Simulation summary

Calculations on an isolated slab with 8 metal-atom layers built from bulk P42/nmc HfO₂ in the (112) orientation (indexed on a 3.6 × 3.6 × 5.2 Å cell, with 2 H2O taken up on each face per 36 Å² cell) with r²SCAN+rVV10 (remark: not checked against measurements; it may have no barrier to the lower form; sensitive to the arrangement of H; only metastable; the k-mesh can miss a band edge) yield an E_vac − E_VBM averaged over both surfaces of 6.97 eV, an electron affinity averaged over both surfaces of 1.62 eV and a computed band gap E_g (counting any surface states) of 5.35 eV.
With one-shot HSE06 on r²SCAN+rVV10 orbitals and geometries, we obtain for a free-standing ZrO₂ slab (parent phase: polar orthorhombic Pca21, orientation: (001), cation layers: 6) (polar axis c, with 2 NH3 taken up on each face per 27 Å² cell, faces named by its polarization as cut) (remark: not checked against measurements; the film left that phase as it relaxed, and what it became depends on the search; sensitive to the arrangement of H; the k-mesh can miss a band edge) an ionization potential of the positively poled surface of 5.12 eV and an ionisation energy at the polarisation's negative face of 5.12 eV.
With r²SCAN+rVV10, we obtain for a free-standing Hf₀.₅Zr₀.₅O₂ slab (parent phase: monoclinic P21/c, orientation: (110), cation layers: 8) (Hf and Zr in alternate planes, with 3 NH3 taken up on each face per 38 Å² cell) (remark: not checked against measurements; some molecules are loosely bound and turn easily; sensitive to the arrangement of H; the k-mesh can miss a band edge) an ionization potential (IP) at the face with the higher vacuum level of 5.40 eV, an ionization energy (IE) on the side with the lower vacuum energy of 5.35 eV, an electron affinity χ on the side with the higher vacuum level of 1.16 eV, an electron affinity χ at the face with the lower vacuum level of 1.11 eV and a computed band gap E_g (counting any surface states) of 4.25 eV.